First-principles data

| Compound | Space group | Case | Theory | Density of states N(E) averaged over approximately EF ± 0.4 eV [states/eV per atom] |
|---|---|---|---|---|
| Li₄GaBSb₂ | #166 | 1/1 superlattice | DFT (LDA) | 0.194 |